1. SrTaIr2Al (space group I-4m2), in the unit cell of SrHfIr2Al: PBEsol resistivity times mean free path, ρλ (along c) 19.34 10⁻¹⁶ Ω m²